Calculations on the Br_Se defect in ordered CaSe0.5Te0.5 in #160 (with 14.3% bromine) with r²SCAN (remark: doubtful: the cells may be in different spin or electronic states, so their differences needn't come from the stated change) yield a calculated widest gap near the Fermi level of 2.882 eV and a calculated gap between filled and empty levels of 0.000 eV.